Simulation summary

α-cristobalite SiO$_{2}$(101) surface with 4.9 single silanol groups per nm², band of the bend of OH bonded to Ru and Si (one mode per cell) at the reacting site before the step O-Ru(C5H5)* + H2O + H2O → O-Ru(OH)* + CpH + H2O (earlier: RuCp2 binds at O-H and loses Cp as CpH), simulation cell of 1.6 nm²
functional: GGA-PBEsol
remark: such values missed their lab check in r2SCAN+rVV10
harmonic vibrational frequency: 939 cm⁻¹